Simulation summary

We ran LAK on r2SCAN geometries on InGaZnO4:W (R3m) at a doping concentration of 7.7×10²⁰ cm⁻³ (6.25% of Zn replaced) (Ga and Zn in different layers, q = 0 dopant with periodic images, r2SCAN lattice of the undoped host, site point group 3m, no SOC) (remark: not checked against measurements) and found that its mean energy of the minority-spin W d level in the conduction band (above the valence band edge) is 4.97 eV, its bottom of the minority-spin W d level in the conduction band (above the valence band edge) is 4.60 eV, its top of the minority-spin W d level in the conduction band (above the valence band edge) is 5.27 eV, its filling of the minority-spin W d level in the conduction band is 0.0 % and its share on W of the minority-spin W d level in the conduction band is 53 %.